Calculated properties

gaseous AsOI, name: iodooxoarsenic by ωB97X-D3(BJ) → zero-point energy 0.095 eV
gas-phase reaction Si(CH3)3(NHSi(CH3)3) + Si(NH2)4 → Si(CH3)3(NHSi(NH2)3) + Si(CH3)3(NH2), second reactant: a molecular model of an amino group; surface modeled: silicon nitride by PW6B95-D3(BJ)//ωB97X-D3(BJ) (remark: not checked against measurements) → activation enthalpy at 298 K (from separated reactants, singlet path) 158.1 kJ/mol
one additional O atom incorporated in an amorphous Mo₂C matrix, in one cell, at the most stable site, with nearby atoms Mo 2.05, Mo 2.05, Mo 2.06, Mo 2.06, Mo 2.25 Å away, without zero-point energy by PBEsol on rescaled r2SCAN geometries (remark: not checked against measurements; a learned potential made the glass) → solution energy at the most stable site (per atom, from triplet O2 gas) -2.49 eV
GeCl4 adsorbed on bare Rh(111), coverage 1.01 per nm², reacted: split into Ge (on Rh) and 4 × Cl (on Rh), 4 Ge-Cl bonds opened by r2SCAN+rVV10 → nonlocal dispersion term of the adsorption energy -0.93 eV
gaseous W(iPr)Cl5, name: pentachloro(isopropyl)tungsten by ωB97M-V//ωB97X-D3(BJ) → change in the cation's energy on relaxing from the neutral's geometry (the cation is rearranged) -2.74 eV, change in the anion's energy on relaxing from the neutral's geometry -0.28 eV
CHCHCHCHCHCHCCH* + O* -> CHCHCHCHCHCHCC* + OH* on Cu (111) by rev-vdW-DF2 (remark: this method missed its lab check; close to its periodic image, so may depend on the cell's size) → activation barrier from the separately adsorbed reactants 0.72 eV
the reaction (CH3)2NNH2* + O* → CH3N(CH2)NH2* + OH* on Mo(110) by RPBE//rev-vdW-DF2 (remark: not checked against measurements) → reaction energy (each species adsorbed separately) 0.54 eV
the aqueous cleavage of the Si-Si bond of SiH3-SiH3 (a cluster model of silicon) by HF2⁻ with NH4⁺, 3 further explicit waters, etchant at 1 mol/L, its parts already together, associative path by LC-ωPBE-D3(BJ)/SMD//B3LYP-D4 (remark: this method missed its lab check; the change with temperature is unreliable) → log10 of the Eyring rate per bond in s⁻¹ (80 °C, 1 mol/L of preassociated etchant) -5.2
Al in Fm-3m, cleavage through a sheet of Ge on Al sites in the (111) plane, 1 Ge per 4 primitive in-plane unit cells (planar density 3.63 × 10¹⁴ cm⁻²), electrically neutral cell, fracture plane between layers initially 2.30 Å apart by PBEsol on rescaled r2SCAN geometries (remark: not checked against measurements) → relaxed work of separation (both faces together) 1.783 J/m²
gaseous Mo(O2CH)3, name: tris(formato)molybdenum by ωB97M-V//ωB97X-D3(BJ) → Mo 4d share of the orbital emptied by vertical ionization 79 %, O 2p share of the orbital emptied by vertical ionization 15 %, root-mean-square radius of the orbital emptied by vertical ionization 1.3 Å
amorphous In-Ga-Zn-O (In:Ga:Zn = 2:3:1), O atom (neighbours Ga at 1.84 Å (which has 4 O), Zn at 1.92 Å (4 O), Zn at 1.98 Å (4 O); 2.78 Å from the defect) at interstitial H (charge -1; as H on metal; nearest metals Zn at 1.6 Å, Ga at 2.6 Å, Ga at 2.7 Å, Ga at 3.1 Å and Ga at 3.1 Å) by LAK ΔSCF on r2SCAN geometries (remark: not checked against measurements; a learned potential made the glass; usually not the lowest form at this charge; without the cell's charged background, about 0.2 eV higher per unit of positive charge) → core-level O 1s binding-energy shift (relative to its element's mean in the defect-free film) -0.08 eV
amorphous indium zinc oxide with an atomic In:Zn ratio of 2:1, O atom (bonded to 3 In and 1 Zn; to 4 In without the defect; 2.97 Å from the defect) at interstitial H (charge -1; as H on metal; nearest metals Zn at 1.7 Å, In at 1.8 Å, Zn at 3.0 Å, In at 3.2 Å and In at 3.3 Å) by HSE06 on r2SCAN geometries (remark: such values missed their lab check; a learned potential made the glass; usually not the lowest form at this charge; the sign means little, as η is near 1) → quadrupole coupling C_Q of ¹⁷O -1.60 MHz
clean W(110) surface, reaction Mo(NMe2)4 → Mo(NMe2)3* + NMe2* (Mo(NMe2)4 = tetrakis(dimethylamido)molybdenum) at a full inhibitor layer of aniline (bound by aniline → C6H6N* + ½ H2; 2.0 per nm²), less one molecule per cell,, lateral cell area 1.48 nm², under 10 Pa of gas by transition-state theory on rev-vdW-DF2//r2SCAN+rVV10 (remark: not checked against measurements; with estimated vibrations) → log10 of the net rate per site in s⁻¹, ignoring competing reactions (150 °C) 4.2, log10 of the net rate per site in s⁻¹, ignoring competing reactions (250 °C) 4.1, log10 of the net rate per site in s⁻¹, ignoring competing reactions (350 °C) 4.1
Si-doped tetragonal Hf₀.₅Zr₀.₅O₂ (P42/nmc) with 6.25% of the cation sites substituted, coherent with the (111) plane of the polar phase at -2% biaxial strain, in its own most stable orientation, one SQS supercell (Hf₁₅Zr₁₅Si₂O₆₄) by r2SCAN+rVV10 (remark: not checked against measurements; the tetragonal cell is distorted, and is tetragonal only on average) → shortest edge of the pseudocubic cell 5.047 Å, middle edge of the pseudocubic cell 5.086 Å, longest edge of the pseudocubic cell 5.211 Å
Sn-doped Pbcn ZrO₂ (37.5 cat.% Sn), σ = 0, single SQS configuration, Zr₂₀Sn₁₂O₆₄ by GGA-PBEsol (remark: not checked against measurements; the monoclinic phase is strongly distorted) → energy relative to the monoclinic phase 20.8 meV per formula unit
α-PbO2-type TiO2 with 2 Ca for Ti and 2 O vacancies in 8 formula units, most stable of the configurations tested, unstressed by HSE06 on r2SCAN+rVV10 geometries (remark: the same calculation in r2SCAN+rVV10 missed its lab check; the rutile cell is probably only metastable; the rutile cell is partly reconstructed; the α-PbO2-type cell is probably only metastable; the α-PbO2-type cell is partly reconstructed; these methods wrongly put other TiO2 phases below rutile; the α-PbO2-type cell's phonons weren't tested) → energy relative to the rutile phase -63.8 meV per formula unit
the reaction 28 TiAl(s) + Ti(N(CH3)2)2Cl2(g) → 14 TiAl2(s) + TiCl2(s) + 2 Ti2N(s) + 6 TiH2(s) + 4 TiC(s) by optB88-vdW//rev-vdW-DF2 (remark: this method missed its lab check, putting depositions too far uphill) → electronic reaction energy -18.77 eV, reaction free energy with each gas at 1 bar (200 °C) -17.26 eV, reaction free energy with each gas at 1 bar (300 °C) -16.74 eV, reaction free energy with each gas at 1 bar (400 °C) -16.25 eV
LiAl₃ in Pm-3m, V_Li by RPBE + dilute-defect thermodynamics (remark: not checked against measurements; defects are too plentiful for the dilute model) → effective formation energy at low temperature (stoichiometric crystal) 0.56 eV
amorphous In-Ga-Zn oxide (In:Ga:Zn = 10:1:1), O atom (bonded to 4 In; 2.60 Å from the defect) at an O vacancy holding one H (charge -1; as H on metal; the missing O was bonded to 4 In; nearest metals In at 2.2 Å, In at 2.2 Å, In at 2.2 Å, In at 2.3 Å and In at 3.6 Å) by HSE06 on r2SCAN geometries (remark: such values missed their lab check; a learned potential made the glass; it may ionize in a larger cell; metals trap two of the electrons, and in HSE06 such forms are almost never as stable as charge +1) → quadrupole coupling C_Q of ¹⁷O -2.51 MHz
Hf-doped layered hexagonal Al₀.₇₅Sc₀.₂₅N with charge-compensating cation vacancies (Hf on 12.5%, vacancies on 4.17% of cation sites), layers held flat, σ = 0, single SQS configuration, Al₂₈Sc₁₂Hf₆N₄₈ by HSE06 on r2SCAN+rVV10 geometries (remark: this method missed its lab check) → calculated band gap (counting any defect levels) 2.9 eV
Ge, V_Ge–P_Ge center, at the measured lattice, charge -1, atom: P with 3 Ge at 2.38 Å, part of the defect by r²SCAN (remark: the ground state's spin is unsure) → Bader charge of P (ground state) -0.53 e
single Cu adatom on β-Si3N4(0001) with 6.0 Si-H and 6.0 NH per nm², not reacted with the substrate by GGA-PBEsol (remark: the same calculation in r2SCAN+rVV10 missed its lab check) → binding energy against the free atom (positive if bound) 0.94 eV
Mg substituting for Ti at the (011) twin boundary in C54 TiSi2, one solute atom per 1.13 nm², with a the shortest axis and c the longest by RPBE (remark: not checked against measurements) → segregation energy from a substitutional site in bulk TiSi2 (negative if bound) (most stable site) -0.64 eV
GeCl₄/NiSi(010) adsorption system, bare substrate, Pnma axes with b < a and b < c, intact molecule, surface coverage 0.89 nm^-2 by r2SCAN+rVV10 (remark: not checked against measurements; partly dissociated, with a bond stretched by over 18%; the thin slab distorts; the surface is metastable, as it has a lower form; at best metastable, as a reacted form is lower in r2SCAN+rVV10) → adsorption energy (negative if bound) -2.71 eV
O_i in amorphous InGaZnO₄ with a low mass density of 4.75 g/cm³, peroxo site, q = 0 geometry: d(O–Ga) = 1.90 and 1.95 Å, d(O′–Zn) = 2.07 Å, d(O′–In) = 2.33 Å by HISS (remark: a learned potential made the glass; not checked against measurements, and a related check on crystals missed; one site in one model) → transition level below conduction band (0/-2) 1.44 eV, transition level above valence band (0/-2) 2.17 eV
gaseous Ru(NMe2)⁻, triplet, anion of: (dimethylamido)ruthenium by ωB97X-D3(BJ) → Hirshfeld charge on the Ru atom -0.53 e, Hirshfeld charge on the dimethylamido ligand -0.48 e, Hirshfeld spin population on the Ru atom 1.85, Hirshfeld spin population on the dimethylamido ligand 0.15
the second intermediate in the aqueous cleavage of the Ta-O bond of TaO(OH)2-OTaO(OH)2 (a cluster model of Ta2O5) by NH2OH (by its O), 3 further explicit waters, etchant at 1 mol/L, a path on which the metal first binds the new group; at this point: with the bond whole and a new group other than water on the metal by B3LYP-D4/C-PCM → Ta-O distance (bond to the leaving group) 2.152 Å
amorphous HfO₂ surface bearing 6.7 OH groups per nm², inhibitor layer of phenylphosphonic acid (bound by PhPO3H2 + OH* → PC6H5O3* + H* + H2O), slab cell with a surface area of 1.19 nm² by optB88-vdW//r2SCAN+rVV10 (remark: r2SCAN+rVV10 missed its lab check on layers' densities and losses; one patch of a glass that a learned potential made; the first product reacted further) → saturation coverage (until sites run out or further molecules gain over 1.0 eV less than the first) 3.3 molecules per nm²
substrate-free HfO₂ film 6 cation layers thick, cut parallel to the (-111) plane of the monoclinic P21/c crystal, clean surfaces, 2 Lu substituting for Hf and 1 O vacancy per 44 Å² cell, dopants in the subsurface (second) cation layer by r2SCAN+rVV10 (remark: not checked against measurements) → solution energy (taking up bixbyite Lu2O3 and giving off monoclinic HfO2) 0.599 eV per Lu, change on doping in the vacuum-level step (face near the dopants minus far face) -0.17 eV
Hf₀.₅Zr₀.₅O₂ in the polar orthorhombic Pca2_1 phase, (101) film, biaxial strain ε = -3%, one quasi-random cation arrangement in a Hf₁₆Zr₁₆O₆₄ cell by r2SCAN+rVV10 → mean Born effective charge of Hf 5.25 e, mean Born effective charge of Zr 5.33 e, mean Born effective charge of O -2.64 e
product complex (PC) for the ligand exchange SiCl(CH₃)₃(g) + AlH₃(g) → SiH(CH₃)₃(g) + AlH₂Cl(g), multiplicity = 1 by ωB97X-D3(BJ) → entropy at 298 K and 1 bar relative to the separated reactants -125.3 J/(mol K), Si-Al distance (additional bond between the two reactants) 3.10 Å, Si-Al Mayer bond order (additional bond between the two reactants) 0.14, total Hirshfeld charge on the first reactant's atoms 0.03 e
Ti substituting for Co at the coincidence interface of Si-terminated CoSi2(111) with Ta-terminated WC-type TaN(0001), 1 solute per 0.86 nm², 7:12 surface unit cell match, twist angle 10.9°, TaN strain -2.2% and -2.2% by r²SCAN (remark: not checked against measurements; an idealized interface, with no sites tried inside the TaN) → segregation energy from a substitutional site in bulk CoSi2 (negative if bound) (most stable site) -0.83 eV